Calculations on the reaction Al(CH3)3* → Al vacancy + Al(CH3)3(g) at a top Al atom (originally bonded to 5 F) on amorphous AlF3 (1.39 nm² cell) with rev-vdW-DF2//r2SCAN+rVV10 (remark: not checked against measurements; a state may be metastable; one site of one small amorphous model) yield an energy change on desorption of the etch product of 1.79 eV.